Computed values

* NbLaO4 (I4_1/a, no. 88): r2SCAN density 5.78 g/cm^3, E_coh per atom 7.05 eV/atom; vs lab value: NbLaO4 (monoclinic, C2/c): density 5.906 g/cm³ (powder, X-ray density, XRD unit cell)
* LiBe2P2 (P-3m1): r2SCAN density 2.07 g/cm^3, signed distance to the hull of all other phases (positive above) 109 meV/atom, E_coh per atom 3.62 eV/atom, Fermi-level density of states 0.28 per eV per atom
* Au3Rb4Cl (Im-3m, no. 229): r2SCAN+rVV10 density 6.26 g/cm^3, signed distance to the hull of all other phases (positive above) 36 meV/atom, E_coh per atom 2.74 eV/atom
* ThTe (I4_1md, no. 109): r2SCAN density 9.27 g/cm^3, E_coh per atom 5.31 eV/atom, Fermi-level density of states 0.273 per eV per atom; vs lab value: ThTe (CsCl type, Pm-3m): density 10.65 g/cm³ (X-ray density)
* ZnCuZr2 (Fm-3m, no. 225): PBEsol density 7.46 g/cm^3, Fermi-level density of states 1.24 per eV per atom
* LiSn2As2 (R-3m): r2SCAN density 5.51 g/cm^3, signed distance to the hull of all other phases (positive above) 7 meV/atom, E_coh per atom 3.06 eV/atom, Fermi-level density of states 0.32 per eV per atom
* In3Mg (Pm-3m, no. 221): r2SCAN density 6.30 g/cm^3, signed distance to the hull of all other phases (positive above) 15 meV/atom, E_coh per atom 2.30 eV/atom, Fermi-level density of states 0.32 per eV per atom
* K3VO4 (P213): r2SCAN density 2.73 g/cm^3, signed distance to the hull of all other phases (positive above) 17 meV/atom, E_coh per atom 4.67 eV/atom